Zr$_2$TiGeO$_8$ [I$\bar{4}$], Ga substituting for Ge, on 1 of 4 sublattice sites by r²SCAN => lattice parameter a 4.933 Å, c-axis lattice parameter 10.51 Å, ⟨d$_{NN}$⟩ (dopant site, 4-fold coordination) 1.849 Å, relative change in volume per atom 0.413 %
Cu2OCl2 [Fddd], S substituting for Cl, 12.5% S by r²SCAN => DOS near E$_F$ (about ±0.4 eV) 0.583 states/eV per atom
Mg$_2$CdS$_2$Se [Cmc2$_1$], (100) face, film thickness 6.2 Å by GGA-PBEsol => VBM depth below vacuum 6.08 eV
CaBi [P4/mmm], (110) surface, 10.5 Å film by HSE (remark: doubtful) => DOS near E$_F$ (about ±0.2 eV) 0.211 states/eV per atom
Nb2W3MoC6 [Pmm2] by GGA-PBEsol => heat of formation -0.22 eV per atom
zinc titanium niobium oxide ZnTiNb$_2$O$_8$ [P2], neutral O monovacancy (site 2 of 4), 24-site supercell by r2SCANh => calculated width of the largest electronic gap close to E$_F$ 2.687 eV, calculated ε(lowest unoccupied) − ε(highest occupied) 0.955 eV, M$_{tot}$ per cell 2 μB, maximum spin magnetic moment on a single atom 0.647 μB
D88 Ti$_5$Si$_3$ by HSE => DOS near E$_F$ (about ±0.4 eV) 0.396 states/eV per atom
Ti$_{10}$Ge$_3$Si$_3$ [P$\bar{6}$2m] by GGA-PBEsol => DOS near E$_F$ (about ±0.4 eV) 0.717 states/eV per atom
V2W3Sn [Cmmm] by PET-MAD-S 1.6 (machine-learned potential) => heat of formation 0.21 eV per atom
nickel gallium telluride Ni$_3$GaTe$_2$ [P6$_3$/mmc], sheet, thickness 1 layer by rVV10 => heat of formation -0.16 eV per atom
Ta$_4$V$_3$ intermetallic [P6/mmm], neutral Ta monovacancy (15-fold site), 28-atom simulation cell, V-rich chemical potentials by GGA-PBEsol => E$_{form}$ 4.61 eV
VNi2Ge [P21/m], (010) surface, 3.8 Å film by HSE => calculated E$_{gap}$ 0.00 eV